Q: What does WC give for NbMn2 (space group P63/mmc)?
A: The density of states N(E) averaged over approximately EF ± 0.4 eV is 1.448 states/eV per atom.